Calculated properties

r2SCAN meta-GGA run on magnesium germanium phosphide (1 0 2) (space group I-42d) finished: surface energy per unit area = 0.8 J/m^2
the study of a defect (r2SCAN, against HSE06's band edges) run on CdZn3Se4 (space group P-43m), interstitial Co finished: defect formation energy (DFE) with EF at the center of the band gap, under defect-favoring growth conditions = 1.66 eV, midgap interstitial formation energy E_form relative to the elemental phase = 1.66 eV